Computed values

GGA-PBEsol run on LuPdIn intermetallic [P-62m], Sn-for-In substitution, x_Sn = 11.1% finished: density of states within about 0.4 eV of the Fermi level = 0.542 states/eV per atom
GGA-PBEsol run on spinel Ni3O4, Mn-for-Ni substitution (4-fold site), 1 out of 12 (remark: doubtful) finished: density of states within about 0.4 eV of the Fermi level = 0.535 states/eV per atom, net spin moment of the cell = 3.014 μB, largest spin moment on one atom = 2.966 μB
GFN1-xTB (tight binding) run on C1 Ge1 Si2 [P63mc], B-for-C substitution, 1 out of 8 finished: density of states within about 0.4 eV of the Fermi level = 0.135 states/eV per atom
DFT-LDA run on ordered Sn0.3125Ge0.6875 [Pmm2], As-for-Ge substitution (site 3 of 7), x_As = 4.55% finished: density of states within about 0.4 eV of the Fermi level = 0.122 states/eV per atom
GGA-PBE run on Ta2NbC3 (tantalum niobium carbide) [P-3m1], neutral vacant C site (next to 6 Ta), supercell of 24 atoms finished: density of states within about 0.4 eV of the Fermi level = 0.366 states/eV per atom
WC run on layered LiTiO2, neutral vacant Li site, supercell of 28 atoms finished: density of states within about 0.4 eV of the Fermi level = 0.410 states/eV per atom
GGA-PBE run on copper cobalt sulfide (CuCo2S4) [I41/amd], neutral vacant Cu site, supercell of 28 atoms finished: density of states within about 0.4 eV of the Fermi level = 0.586 states/eV per atom
GGA-PBEsol run on Mo7RuN8 (molybdenum ruthenium nitride) [P-3m1], Nb-for-Mo substitution (site 3 of 4), x_Nb = 4.76% finished: density of states within about 0.4 eV of the Fermi level = 0.484 states/eV per atom
WC run on CoRu3 intermetallic [Pm-3m] finished: density of states within about 0.4 eV of the Fermi level = 1.175 states/eV per atom
GGA-PBEsol run on CSi5 [P-6m2], neutral Si vacancy (site 4 of 5), 36-atom cell finished: density of states within about 0.4 eV of the Fermi level = 0.192 states/eV per atom
GGA-PBEsol run on Ga1 In3 N3 Sb1 [Pm] finished: density of states within about 0.4 eV of the Fermi level = 0.220 states/eV per atom
r²SCAN run on A15 Mo3Os, neutral antisite Os on the Mo sublattice, supercell of 32 atoms finished: density of states within about 0.4 eV of the Fermi level = 0.910 states/eV per atom
r²SCAN run on Ti3CrN4 (titanium chromium nitride) [Pm-3m], Cl-for-N substitution (next to 6 Ti), x_Cl = 25% finished: density of states within about 0.4 eV of the Fermi level = 0.458 states/eV per atom, spin polarisation near the Fermi level = 14.64 %, net spin moment of the cell = 3.615 μB, largest spin moment on one atom = 3.227 μB
optB88-vdW run on S1 Se1 Ti1 [P3m1], Cl-for-Se substitution (site 3 of 3), 1 out of 12 finished: density of states within about 0.4 eV of the Fermi level = 0.306 states/eV per atom
GGA-PBE run on AlB2N2P [Imm2] finished: density of states within about 0.4 eV of the Fermi level = 0.179 states/eV per atom
GGA-PBE run on H7 O1 Zr4 [P-43m], neutral native Zr interstitial, supercell of 24 atoms finished: density of states within about 0.4 eV of the Fermi level = 0.248 states/eV per atom
DFT-LDA run on rock salt aluminium arsenide [Fm-3m], neutral antisite As on the Al sublattice, supercell of 54 atoms (remark: doubtful) finished: density of states within about 0.4 eV of the Fermi level = 0.355 states/eV per atom
r²SCAN run on HfMoN2 (hafnium molybdenum nitride) [P3m1] finished: density of states within about 0.4 eV of the Fermi level = 0.499 states/eV per atom
rSCAN run on WTiSi2 (tungsten titanium silicide) [P-6m2], Ga-for-Si substitution, x_Ga = 25% finished: density of states within about 0.4 eV of the Fermi level = 0.539 states/eV per atom
GGA-PBE run on ordered TiSi0.75Ge0.25 [Fmmm], Sc-for-Ti substitution (site 2 of 2), 1 out of 16 finished: density of states within about 0.4 eV of the Fermi level = 0.629 states/eV per atom
r²SCAN run on HfZrN [Cmmm], B substituting for N (next to 4 Hf and 2 Zr), 1 in 8 finished: density of states within about 0.4 eV of the Fermi level = 0.444 states/eV per atom
GGA-PBE run on cubic Laves phase NbCo2 finished: density of states within about 0.4 eV of the Fermi level = 1.591 states/eV per atom, spin polarisation near the Fermi level = -5.32 %, largest spin moment on one atom = 0.218 μB
SCAN run on MnCo4Ni3 intermetallic [P-4m2] finished: density of states within about 0.4 eV of the Fermi level = 0.701 states/eV per atom, spin polarisation near the Fermi level = -54.50 %, largest spin moment on one atom = 3.494 μB
GGA-PBE run on nickelous oxide (NiO) [I4/mmm], +2.4% biaxial strain in the (001) plane (remark: not the ground state; doubtful) finished: density of states within about 0.4 eV of the Fermi level = 0.586 states/eV per atom